First-principles data

At the transition-state theory on ωB97M-V//r²SCAN+rVV10 level, PCl3 adsorbed on amorphous SiO2 with 4.1 OH per nm² (1.45 nm² cell) (remark: not checked against measurements; one patch of a glass that a learned potential made; the slab has a lower form) shows an activation energy for molecular desorption from the Arrhenius equation at 250 °C of 0.56 eV, a log10 of the rate coefficient for molecular desorption in s⁻¹ at 150 °C of 9.2, a log10 of the rate coefficient for molecular desorption in s⁻¹ at 250 °C of 10.5, a log10 of the rate coefficient for molecular desorption in s⁻¹ at 350 °C of 11.4 and a log10 of the rate coefficient for molecular desorption in s⁻¹ at 450 °C of 12.0.

According to PBEsol on HSE06 geometries, a Mg substitutional on Sn in rutile SnO2 (charge +1, spin 3/2, about Cs symmetry, nucleus: Sn with 6 O at 2.02 to 2.20 Å, 2.2 Å from the atom with the most spin, mean of 2 alike) (remark: a lower, rearranged state exists; the ground state is unsure; not a gapped ground state in this method; the isotropic part lacks core polarization) has an isotropic ¹¹⁹Sn hyperfine coupling constant A_iso of 62.8 MHz and an anisotropic ¹¹⁹Sn hyperfine coupling constant b (A∥ = a + 2b) of 1.24 MHz.

At the harmonic transition-state theory on r²SCAN+rVV10//rev-vdW-DF2 level, the loss of one O atom from adsorbed CHCO to the Pt(111) surface, leaving CHC* and O* (remark: the same calculation in rev-vdW-DF2 missed its lab check on barriers) shows a log10 k_f(200 °C) in s⁻¹ of -15.9, a log10 k_f(300 °C) in s⁻¹ of -10.9, a log10 k_f(400 °C) in s⁻¹ of -7.4 and a log10(k_rev/s⁻¹) at 300 °C, per site at unit coverages of 0.3.

At the ωB97M-V//ωB97X-D3(BJ) level, gaseous GeH2(SMe2) (name: (dimethyl sulfide)dihydridogermanium) shows a cation relaxation energy (E_relaxed − E_neutral geometry) of -0.66 eV.

At the rev-vdW-DF2 level, Ru(CO)4 on H/Ru(0001) at an H precoverage of 9.8 atoms/nm² (A = 1.02 nm²) (remark: it may split as it lands) shows a Bader net charge Q_ads of -0.50 e, a work function change upon adsorption, ΔΦ of 0.35 eV and an ω_max of the adsorbate (harmonic) of 2028 cm-1.

According to HISS, a Sn substitutional on Si in sinoite (Si2N2O) (N↑ − N↓ equivalent to 1 μB at q = -1 and 0 μB at q = -2) (remark: one charge is never the lowest (negative U); this method missed its lab check) has a double acceptor level (−1/−2) above E_v of 5.09 eV and a double acceptor level (−1/−2) below E_c of 2.34 eV.

At the PBE0-D3(BJ)//ωB97X-D3(BJ) level, gaseous C2F6 (name: hexafluoroethane) shows a vertical ionization energy of 13.86 eV and an ionization energy (adiabatic) of 12.14 eV.

According to harmonic transition-state theory on optB88-vdW//rev-vdW-DF2, the AlBr2* → AlBr* + Br* step on the Al-terminated γ-TiAl(110) slab (remark: the same calculation in rev-vdW-DF2 missed its lab check on barriers) has a log10 k_f(200 °C) in s⁻¹ of 9.6, a log10 k_f(300 °C) in s⁻¹ of 10.1, a log10 k_f(400 °C) in s⁻¹ of 10.4 and a log10(k_rev/s⁻¹) at 300 °C, per site at unit coverages of 11.6.

At the PBEsol ΔSCF on r²SCAN+rVV10 geometries level, a C atom (bonded to 3 H and C) of intact adsorbed EtCOOH on clean Si(100)-p(2×2) with buckled dimers (θ = 0.85 nm⁻²) shows a C 1s core-electron binding energy (CEBE) from the adsorbate-free substrate's vacuum level on a scale anchored to one measured line of 289.58 eV.

According to HSE06, O_i near the a-HfO2/a-In3GaZn2O8 interface (5.8 Å into the amorphous In3GaZn2O8 from interface 2, bonded to 1 O at charge +2, bonded to 1 Ga + 2 In + 1 Zn at charge -2) (remark: one site in one model; the defect moves or rebonds away from this site; this method missed its lab check) has an isotropic 17O hyperfine parameter at the most spin-polarized atom in charge state +2 of -43.1 MHz.

According to CCSD(T)//ωB97X-D3(BJ), the gas-phase dissociative electron attachment e⁻ + imidazole → C3H3N2⁻ (SMILES C1=CN=C[N]1) + H (remark: not checked against measurements) has a 0 K thermochemical threshold energy of 1.48 eV.

According to scalar-relativistic r²SCAN, the Fe–W pair (neutral atoms, isolated) (lowest-energy state found, ratio of the interatomic potential to the unscreened nuclear repulsion) (remark: not checked against measurements) has a screening function of the repulsive pair potential at 0.3 Å of 0.114, a screening function of the repulsive pair potential at 0.35 Å of 0.0881, a screening function of the repulsive pair potential at 0.4 Å of 0.0680, a screening function of the repulsive pair potential at 0.45 Å of 0.0532, a screening function of the repulsive pair potential at 0.5 Å of 0.0422 and a screening function of the repulsive pair potential at 0.6 Å of 0.0272.